Compound, Space group, System, Theory, Remark, Ionisation energy I at the semilocal level [eV], χ (semilocal DFT) [eV]
ordered HgI1.75Br0.25, "P-1, no. 2", (001)-oriented surface, r2SCAN+rVV10, -, 6.28, 4.85
lithium indium tin oxide (LiInSnO4), "P4122, no. 91", "(110)-oriented surface, against: water", r2SCAN+rVV10, -, 6.44, 4.22
MgZrO3, R-3, (11-20) surface, r2SCAN, -, 7.64, 2.54
thallium aluminum fluoride (TlAlF4), "P4/mbm, no. 127", (001)-oriented surface, r2SCAN+rVV10, -, 6.24, 1.59
BaSrMgWO6, "P4/nmm, no. 129", (001)-oriented surface, r2SCAN, from the mean of two faces 2.0 eV apart; about 1.6 eV less on a face of like energy, 5.20, 1.82
scandium phosphide (ScP5), "P21/m, no. 11", "(100)-oriented surface, against: InP", r2SCAN+rVV10, -, 5.23, 4.87
Cu2ZnSiTe2S2, "P1, no. 1", (-111)-oriented surface, r2SCAN+rVV10, from the mean of two faces 1.0 eV apart; a learned potential puts a cut that couldn't be used 0.13 J/m² lower, 5.67, 4.12
calcium bismuth oxide (CaBi3O6), "C2/c, no. 15", "(011)-oriented surface, atoms: as cut", r2SCAN+rVV10, -, 5.94, 4.57
ordered inverse spinel MgIn2O4, "P4122, no. 91", "(001)-oriented surface, against: GaN", r2SCAN, about 0.4 eV more on a face of like energy, 6.44, 4.34
sodium lead sulfide (Na2Pb3S4), "R-3m, no. 166", (0001)-oriented surface, r2SCAN+rVV10, -, 2.74, 1.53
wakefieldite (YVO4), -, (001)-oriented surface, r2SCAN+rVV10, -, 8.09, 4.76
Cs2LiVO4, Cmc21, (100) surface, r2SCAN+rVV10, -, 6.07, 1.65